Task: estimate the HSE06 on r2SCAN geometries result for a Ga atom (bonded to 4 O; 3.98 Å from the defect) at an O vacancy (charge +2; the missing O was bonded to 1 In and 2 Zn; nearest metals Zn at 2.2 Å, In at 2.4 Å, Zn at 3.0 Å, Ga at 3.1 Å and Ga at 3.2 Å) in amorphous InGaZnO4 of low density (5.24 g/cm³) (remark: such values missed their lab check; a learned potential made the glass).
Answer: ⁷¹Ga NMR quadrupolar coupling parameter C_Q -16.3 MHz

Task: estimate the LAK on r2SCAN geometries result for a Ga atom (bonded to 4 O; 3.85 Å from the defect) at interstitial H (charge -1; as H on metal; nearest metals Ga at 1.6 Å, Ga at 2.2 Å, Ga at 3.0 Å, Zn at 3.1 Å and Zn at 3.3 Å) in amorphous ternary oxide containing gallium and zinc in a mole ratio of 1 to 1 (remark: such values missed their lab check; a learned potential made the glass; usually not the lowest form at this charge).
Answer: ⁷¹Ga NMR quadrupolar coupling parameter C_Q -7.4 MHz

Q: What does r²SCAN give for a Ga atom (bonded to 4 O at 1.81 to 1.91 Å) in amorphous In-Ga-Zn-O (In:Ga:Zn = 1:3:2) (quenched, defect-free, sample ID 1) (remark: such values missed their lab check; a learned potential made the glass)?
A: The ⁷¹Ga NMR quadrupolar coupling parameter C_Q is -21.7 MHz and the asymmetry parameter of the nuclear quadrupole interaction is 0.50.

Task: estimate the HSE06 on r2SCAN geometries result for a Ga atom (bonded to 5 O; 3.83 Å from the defect) at interstitial H (charge -1; as a hydroxyl; nearest metals In at 2.6 Å, Ga at 2.6 Å, In at 2.8 Å, In at 2.8 Å and In at 3.1 Å) in amorphous In-Ga oxide (In:Ga = 3:1) (remark: such values missed their lab check; a learned potential made the glass; it may ionize in a larger cell; metals trap two of the electrons, and in HSE06 such forms are almost never as stable as charge +1; includes a lasting rearrangement of the glass).
Answer: ⁷¹Ga NMR quadrupolar coupling parameter C_Q -14.2 MHz